Relaxed structures from a DFT study of interstitial F at the coincidence interface of IrAl(110) with O-terminated α-quartz SiO2(0001)

They can include metastable forms and reference structures, such as a clean host or a free molecule. Learned potentials proposed many of the starting structures, and made any amorphous part.

A slab (Al63FIr63O72Si30), relaxed in r2SCAN with the first 38 atoms held:
229
Lattice="0 8.4671 0 -14.9678 0 0 0 0 37.18" pbc="T T F"
Si -12.215 1.579 15.008
Si -9.733 5.807 15.061
Si -14.733 5.739 15.227
Si -7.29 1.727 15.259
Si -2.18 1.705 15.303
Si -4.706 5.992 15.285
O -13.592 0.952 15.493
O -0.994 4.904 15.822
O -10.976 5.304 15.922
O -5.91 1.82 16.134
O -8.476 5.984 16.102
O -3.346 6.146 16.165
O -8.473 1.477 16.342
O -11.264 1.665 16.34
O -3.3 1.253 16.43
O -0.937 1.65 16.403
O -5.817 5.534 16.43
O -13.713 5.913 16.502
Al -14.182 0.908 17.114
Al -2.096 5.154 17.146
Al -4.886 0.878 17.309
Al -7.585 5.045 17.321
Al -10.785 0.637 17.728
Al -10.874 5.057 17.655
Al -1.925 0.715 17.847
Al -7.863 0.76 17.882
Al -13.788 4.834 17.921
Ir -12.205 2.905 18.034
Al -4.857 4.988 17.969
Ir -9.213 7.127 18.039
Ir -6.293 2.949 18.109
Ir -0.476 2.998 18.096
Ir -9.199 3.079 18.081
Ir -3.297 3.081 18.127
Ir -3.395 7.19 18.108
Ir -12.468 7.272 18.088
Ir -6.241 7.305 18.103
Ir -0.278 7.27 18.103
O -8.783 2.973 6.513
O -11.352 7.251 6.541
O -6.068 7.253 6.509
O -13.94 2.916 6.645
O -3.56 3.073 6.629
O -1.342 7.323 6.62
O -4.602 2.251 7.549
O -7.073 6.504 7.528
O -12.173 6.41 7.65
O -2.258 6.453 7.624
O -9.659 2.239 7.653
O -14.809 2.133 7.756
Si -8.687 3.486 8.044
Si -11.265 7.684 8.097
Si -6.127 7.718 8.055
Si -13.86 3.383 8.192
Si -3.712 3.449 8.194
Si -1.346 7.671 8.2
O -6.767 0.637 8.504
O -9.305 4.871 8.517
O -11.973 0.528 8.654
O -14.52 4.741 8.697
O -4.416 4.79 8.688
O -2.05 0.508 8.784
O -7.415 3.152 8.981
O -9.954 7.382 8.993
O -12.583 3.054 9.119
O -4.961 7.348 9.107
O -0.109 7.289 9.16
O -2.581 3.052 9.276
Si -6.921 1.76 9.644
Si -9.426 6.002 9.657
Si -12.031 1.68 9.778
Si -14.523 5.913 9.804
Si -4.469 5.965 9.785
Si -2.073 1.652 9.913
O -10.563 1.951 10.393
O -5.516 2.028 10.406
O -13.038 6.185 10.37
O -3.012 6.207 10.444
O -7.994 6.261 10.369
O -0.611 1.883 10.552
O -8.013 1.25 10.716
O -10.498 5.494 10.756
O -13.053 1.205 10.945
O -0.546 5.467 11.015
O -5.508 5.553 10.955
O -3.106 1.201 11.083
Si -9.445 1.413 11.432
Si -11.936 5.699 11.454
Si -7.003 5.727 11.535
Si -4.59 1.52 11.634
Si -2.014 5.739 11.63
Si -14.476 1.467 11.663
O -9.861 8.438 12.018
O -12.392 4.292 12.09
O -7.499 4.296 12.092
O -5.234 0.206 12.31
O -2.58 4.404 12.344
O -14.942 0.129 12.437
O -9.313 2.476 12.64
O -11.837 6.822 12.608
O -14.356 2.674 12.728
O -1.957 6.904 12.744
O -4.505 2.664 12.774
O -6.984 6.781 12.767
Si -10.816 7.914 13.217
Si -8.435 3.672 13.255
Si -13.299 3.753 13.312
Si -6.14 7.971 13.447
Si -3.546 3.759 13.46
Si -0.986 7.942 13.508
O -11.605 0.706 13.804
O -9.402 4.804 13.839
O -14.095 4.983 13.962
O -7.147 0.54 14.161
O -1.944 0.604 14.17
O -4.499 4.86 14.161
O -12.371 3.077 14.431
O -9.95 7.267 14.4
O -7.51 3.117 14.464
O -2.626 3.065 14.602
O -5.147 7.373 14.591
O -0.203 7.2 14.695
Al -13.787 2.794 19.977
Al -10.786 2.82 20.025
Al -10.814 7.044 19.961
Al -1.822 7.048 20.028
Ir -12.287 0.702 20.077
Ir -9.326 0.694 20.052
Ir -6.335 0.718 20.111
Ir -3.339 0.709 20.079
Ir -0.348 0.744 20.087
Al -7.813 2.832 20.067
Al -4.824 2.809 20.084
Al -1.85 2.843 20.113
Ir -12.308 4.93 20.051
Ir -9.329 4.946 20.083
Ir -6.337 4.946 20.095
Ir -0.326 4.937 20.075
Ir -3.324 4.966 20.13
Al -7.815 7.039 20.059
Al -13.821 7.07 20.098
Al -4.832 7.072 20.111
Al -13.792 0.718 22.128
Al -10.828 0.706 22.134
Al -7.831 0.707 22.146
Al -1.84 0.716 22.128
Al -13.814 4.938 22.121
Al -10.803 4.942 22.133
Al -4.83 0.713 22.158
Ir -12.309 2.829 22.171
Ir -9.319 2.807 22.19
Ir -6.332 2.825 22.213
Ir -3.339 2.829 22.203
Ir -0.327 2.82 22.194
Al -7.841 4.945 22.155
Al -4.837 4.947 22.153
Al -1.82 4.948 22.158
Ir -12.301 7.041 22.173
Ir -9.332 7.063 22.188
Ir -6.336 7.053 22.205
Ir -3.325 7.056 22.205
Ir -0.341 7.069 22.18
Ir -12.307 0.7 24.267
Ir -9.327 0.701 24.292
Ir -6.335 0.694 24.279
Ir -3.33 0.696 24.256
Ir -0.329 0.699 24.255
Al -13.811 2.821 24.3
Al -10.822 2.817 24.289
Al -7.813 2.823 24.315
Al -4.819 2.822 24.315
Al -1.839 2.817 24.301
Ir -12.311 4.93 24.262
Ir -9.321 4.93 24.288
Ir -6.331 4.943 24.292
Ir -3.33 4.933 24.274
Ir -0.333 4.939 24.263
Al -13.803 7.053 24.265
Al -10.827 7.055 24.305
Al -7.841 7.053 24.301
Al -4.821 7.052 24.3
Al -1.825 7.056 24.308
Al -13.821 0.716 26.393
Al -10.826 0.699 26.446
Al -7.817 0.707 26.413
Al -4.845 0.705 26.367
Al -1.795 0.697 26.364
Ir -12.298 2.804 26.369
Ir -9.317 2.818 26.391
Ir -6.317 2.821 26.389
Ir -3.327 2.795 26.388
Ir -0.35 2.814 26.365
Al -13.811 4.921 26.394
Al -10.831 4.942 26.392
Al -7.818 4.932 26.449
Al -4.81 4.928 26.396
Al -1.846 4.938 26.382
Ir -6.343 7.046 26.382
Ir -0.296 7.046 26.365
Ir -12.343 7.066 26.375
Ir -9.332 7.053 26.398
Ir -3.328 7.076 26.355
Ir -3.317 0.651 28.366
Ir -12.345 4.865 28.423
Ir -0.343 4.889 28.407
Ir -3.332 5.141 28.424
Ir -9.325 0.706 28.508
Ir -6.252 0.706 28.459
Ir -12.337 0.788 28.496
Ir -0.378 0.771 28.459
Ir -9.321 4.955 28.497
Ir -6.303 4.967 28.498
Al -13.873 2.81 28.619
Al -7.756 2.762 28.563
Al -10.81 2.886 28.572
Al -10.955 6.991 28.565
Al -7.801 7.138 28.566
Al -4.859 7.076 28.609
Al -1.678 7.06 28.603
Ir -13.837 7.109 28.82
Ir -4.68 2.9 28.923
Ir -1.984 2.91 28.907
Al -10.84 0.703 30.366
Al -4.743 1.026 30.43
Al -1.886 1.047 30.436
Al -7.829 4.963 30.365
Al -13.816 5.32 30.36
Al -3.33 4 30.634
F -3.325 4.374 32.242
